Ag2MgSiS4 in I-4 by r²SCANh -> calculated minimum direct energy gap 3.19 eV, theoretical density 3.80 g/cm³, ΔE vs. competing phases 3 meV per atom
CuSi2O5 in Pnnm, temperature: 300 by Boltzmann equation in r²SCAN (remark: without scattering by spins) -> lattice thermal conductivity (κxx + κyy + κzz)/3 at room temperature (r2SCAN, BTE) 5.47 W/mK, worst-direction phonon thermal conductivity kph at room temperature (Boltzmann transport, r2SCAN) 1.46 W/mK, anisotropy factor κ_lat(max)/κ_lat(min) at room temperature from the BTE with the r2SCAN meta-GGA 7.57
AgTe3 in I4/mmm by r2SCAN -> E_f 0.01 eV/atom
CrVO2(OH)2 in C2/m by HSE06 -> calculated minimum direct energy gap 2.89 eV
ScSbTe3 in R3m by r²SCAN+rVV10 -> theoretical density 5.86 g/cm³, ΔE vs. competing phases 15 meV per atom, cohesive energy 3.67 eV/atom
NbV2Si in P42/mmc by r2SCAN (remark: the magnetic order is undecided) -> total magnetic moment per atom 0.00 μ_B/atom
Ga3S4 in Fd-3m, spin-orbit: if heavy by r²SCAN with the coupling to phonons -> Sommerfeld coefficient γ (r2SCAN, SOC-corrected where applicable) 6.12 mJ/(mol K²)
monoclinic TiZnCuCsS4 in P2 by HSEsol -> E_f -1.19 eV/atom
NaCl-type radium oxide by r2SCAN -> theoretical density 8.54 g/cm³, ΔE vs. competing phases -548 meV per atom, cohesive energy 4.68 eV/atom
tetragonal NiLiGe in P4/nmm by r2SCAN -> lowest principal value of ρe-ph at room temperature from the r2SCAN functional 13.59 μΩ cm, r2SCAN electrical resistivity anisotropy ratio (max/min) 13.11, phonon-limited resistivity at 77 K from the Ziman formula (r2SCAN) 3.44 μΩ cm, temperature coefficient of the phonon-limited resistivity at room temperature in r2SCAN 0.359 % per K, Drude relaxation time at room temperature (r2SCAN) 9.5 fs, plasma energy ħω_p (r2SCAN) 5.13 eV
monoclinic Ta2ThSrO8 in C2 by r2SCAN -> volume 13.5 A^3/atom
orthorhombic WSnTiO6 in Pna2_1 by r²SCANh -> calculated minimum direct energy gap 2.90 eV, theoretical density 6.29 g/cm³, ΔE vs. competing phases 58 meV per atom